Calculated properties

formula & symmetry & system & functional & electron effective mass m* [m_e] \\
\hline
Mo3S4Se2 & Cm & sheet, 1 layer & PBE+D3(BJ) & 0.53 \\
lead monoxide & - & free-standing 2D crystal & DFT (PBE) & 0.45 \\
monoclinic Ge$_{3}$SeS$_{5}$ & C2 & - & optB88-vdW & 0.41 \\
Al4AsP3 & P-43m & - & PBE+D3(BJ) & 0.30 \\